| formula | system | functional | remark | a_iso(²⁷Al) [MHz] | b(²⁷Al) = (A∥ − A_iso)/2 [MHz] |
|---|---|---|---|---|---|
| wurtzite aluminum nitride | O dopant on a N site (O(N)), charge 0, spin 1/2, about Cs symmetry, nucleus: Al with 1 O at 1.85 Å and 3 N at 1.86 to 1.89 Å, 3.21 Å from the atom with the most spin | HSE06 | this charge is never the stable one; the isotropic part lacks core polarization | 24.3 | 1.68 |